Simulation summary

| compound | symmetry | system | theory | remark | result | experiment |
|---|---|---|---|---|---|---|
| HfS2 | P42/nmc | - | rev-vdW-DF2 | - | average volume per atom 20.1 Å³/atom | - |
| GaS | R-3m, #166 | +2.4% [11-20] uniaxial strain, lateral dimensions fixed | rev-vdW-DF2 | - | m<sub>e</sub>* 0.17 mₑ | - |
| Ti<sub>4</sub>CuNi | P4/mmm, #123 | under 2 GPa pressure | r2SCAN+rVV10 | - | average DOS within approximately ±0.2 eV of the Fermi level 0.609 states/eV per atom | - |
| W<sub>2</sub>Fe<sub>3</sub>As | P6<sub>3</sub>/mmc, #194 | - | PBEsol | - | average volume per atom 12.3 Å³/atom | - |
| Ba<sub>2</sub>PtFeZn<sub>6</sub> | Fm-3m, #225 | - | TASK | doubtful | average DOS within approximately ±0.2 eV of the Fermi level 0.456 states/eV per atom | - |
| CuInS<sub>2</sub> | Aem2, #39 | - | HSE06 | - | calculated band-gap energy 0.53 eV | CuInS2 (I-42d): band gap = 1.53 eV (bulk) |
| C<sub>2</sub>H<sub>7</sub>NS | Cc, #9 | under 4.5 GPa pressure | TASK | - | calculated band-gap energy 5.56 eV | - |
| CsTlRuH6 | F-43m | - | PBEsol+DMFT | - | largest long-lived d-shell local moment in the paramagnetic state 0.774 μ_B; largest instantaneous d-shell magnetic moment 1.536 μ_B; mass enhancement factor 2.300 | - |
| Al<sub>4</sub>CO<sub>4</sub> | Cmc2<sub>1</sub>, #36 | - | HSE06@PBE | - | calculated band-gap energy 5.14 eV | - |
| CaBAsO<sub>5</sub> | P3<sub>1</sub>21, #152 | in the CaBPO<sub>5</sub> lattice | LAK | - | calculated direct band gap 4.276 eV | - |
| PdPt<sub>3</sub>Se<sub>8</sub> | R-3, #148 | biaxially strained by +1.6% in the (0001) plane | r2SCAN | - | average volume per atom 20.1 Å³/atom | - |
| MgAg<sub>2</sub>ZrSe<sub>4</sub> | I-4, #82 | biaxially strained by +1.2% in the (001) plane | r2SCAN | - | hole effective mass (harmonic mean over directions) 1.113 mₑ; elastic strain energy 0.771 meV/atom; avg. in-plane stress (+ = tension) 0.372 GPa | - |
| HfPt<sub>2</sub>Se<sub>4</sub>Te<sub>2</sub> | Cm, #8 | - | r2SCAN+D3(BJ) | - | length of lattice vector a 19.09 Å; unit cell dimension b 3.804 Å; lattice constant c 6.044 Å; ρ 8.626 g cm⁻³; nearest-neighbor distance averaged over all atoms 2.580 Å; interaxial angle β in the conventional cell 90.96 degrees | - |
| Cs<sub>6</sub>TeSO<sub>8</sub>F<sub>2</sub> | F-43m, #216 | biaxially strained by -1.5% in the (111) plane | HSE06 | - | calculated band-gap energy 4.19 eV | - |
| CaTiNb<sub>2</sub>O<sub>8</sub> | I-4m2, #119 | - | r2SCAN | - | average volume per atom 13.1 Å³/atom | - |
| VMo7 | P4/mmm | - | r2SCAN | - | average volume per atom 15.4 Å³/atom | - |
| K2MnGeF6 | R-3 | - | PBEsol | doubtful: two programs disagree under PBEsol | m<sub>e</sub>* 1.81 mₑ | - |
| Sr2PtNi3 | R-3m | - | r2SCAN | - | average DOS within approximately ±0.2 eV of the Fermi level 0.816 states/eV per atom; Voigt–Reuss–Hill shear modulus 37.82 GPa; Young's modulus (Voigt–Reuss–Hill average) 100.3 GPa; second-order elastic constant C<sub>11</sub> 145.3 GPa; second-order elastic constant C<sub>12</sub> 68.74 GPa; second-order elastic constant C<sub>13</sub> 71.80 GPa | - |
| Ag<sub>2</sub>As<sub>2</sub>S<sub>7</sub> | C2/m, #12 | - | TPSS | doubtful: it includes the strain energy of another functional's geometry | formation enthalpy 0.28 eV per atom | - |
| MgHgTe2 | C2/c | - | SCAN+rVV10 | - | average volume per atom 31.9 Å³/atom | - |
| CaCu<sub>2</sub>Al | R-3m, #166 | in the BaCu<sub>2</sub>Al lattice | r2SCAN | - | calculated band-gap energy 0.00 eV | - |
| Y<sub>3</sub>Al<sub>3</sub>Ta<sub>2</sub>O<sub>14</sub> | C2, #5 | - | PBEsol | - | m<sub>e</sub>* 1.83 mₑ | - |
| Sn<sub>2</sub>Si<sub>4</sub>GeC | Pm, #6 | - | r2SCAN | - | minimum first-shell distance around Si 1.936 Å; longest Si bond length in the first coordination shell 2.634 Å | - |
| Co<sub>2</sub>Pt<sub>4</sub>AuNi | P4mm, #99 | - | PET-OMat-S (machine-learned potential) | - | lowest optical phonon frequency at Γ (imaginary shown as negative) 42.18 cm⁻¹ | - |